Computed values

Q: What does PBEsol with a finer k-mesh on r2SCAN+rVV10 geometries give for a wurtzite GaN(0001) capacitor with Ti-terminated TiB₂(0001) electrodes under short-circuit boundary conditions (8 cation planes thick, AlB2-type TiB2 strained to fit the film, abrupt single-domain model) (remark: the same calculation in HSE06 missed its lab check; the electrode is strained by up to 5.2%; carriers spilled into the film in r2SCAN+rVV10, so barriers and fields reflect a pinned band edge, not the interface; in GaN, electron barriers came out too high and hole barriers too low)?
A: The EC − EF at the interface that the polarisation points away from is -0.17 eV, the EC − EF at the interface that the polarisation points towards is 0.71 eV, the p-type SBH (polarization away from the interface) is 2.06 eV and the p-type SBH (polarization into the interface) is 1.18 eV.